Calculated properties

crystal & space group & method & calculated band gap [eV] \\
\hline
Ag3AuZn & C2/c & PBEsol & 0.00 \\
PbWS2Se2 & P-3m1 & HSE06 & 0.00 \\